Simulation summary

| compound | space group | system | theory | remark | result |
|---|---|---|---|---|---|
| CuAlPd2 | P4/mmm, #123 | 1 + 1 superlattice | RPA@r²SCAN | - | formation energy -0.6 eV per atom |
| GaAuCu2Se2S2 | P-42m, #111 | 2 + 2 superlattice | PBEsol+DMFT | - | maximum PM-phase persistent d-shell moment 0.015 Bohr magnetons; highest instantaneous on-site magnetic moment of the d electrons 0.392 Bohr magnetons; mass enhancement m*/m 1.005 |
| In2Se2TeS | C2/m, #12 | 2 + 2 superlattice | PET-MAD-S 1.6 (machine-learned potential) | - | bulk modulus B 32 GPa |
| IrAgCo6Ta2Nb2 | R3m, #160 | 1 + 1 superlattice | BLYP | - | calculated bandgap energy 0.0 eV |
| PtTi2 | I4/mmm, #139 | - | HSE | - | calculated bandgap energy 0.0 eV |
| Mn2SSe2 | - | isolated sheet, two layers, turned 180°, Se over S | HSE | - | density of states N(E) averaged over approximately EF ± 0.2 eV 0.194 states/eV per atom; spin polarization near the Fermi level 100 %; maximum atom-resolved spin moment 4.220 Bohr magnetons |
| Bi2NbTaTi2 | P21/m, #11 | 2 + 2 superlattice | HSE | doubtful: the average over energy may be far from the value at the Fermi level itself, and can even change the other way | density of states N(E) averaged over approximately EF ± 0.4 eV 0.430 states/eV per atom |
| NiCuNb | Imma, #74 | 1 + 1 superlattice | GGA-PBEsol | - | average volume per atom 13 A^3/atom |
| PbMgSeTe | P63mc | - | AM05 | doubtful: it includes the strain energy of another functional's geometry | formation energy -0.7 eV per atom |
| Ni3Sb | Pm-3m, #221 | - | LDA | - | density of states N(E) averaged over approximately EF ± 0.4 eV 0.783 states/eV per atom |
| Sn2HgCdSe2 | Pmma, #51 | 2 + 2 superlattice | GGA-PBEsol | doubtful | index of refraction at 589 nm 3.998 |
| Al3Ga3N3P2As | Pm | 1 + 1 superlattice | SevenNet-0 (machine-learned potential) | - | aggregate shear-wave velocity VS 2.872 km/s; elastic Debye temperature θD 380.2 K |
| CuPtAl3 | P2/m | 1 + 1 superlattice | HSE | - | formation energy -0.7 eV per atom |
| SnMgSe2 | P4/mmm, #123 | 1 + 1 superlattice | GGA-PBEsol | - | density of states N(E) averaged over approximately EF ± 0.4 eV 0.110 states/eV per atom |
| PbPdS | Pca21, #29 | - | WC | doubtful: it includes the strain energy of another functional's geometry | formation energy -0.4 eV per atom |
| In2O | - | isolated sheet, two layers, parallel, In over a deeper In | r²SCAN+D4 | - | calculated bandgap energy 0.0 eV |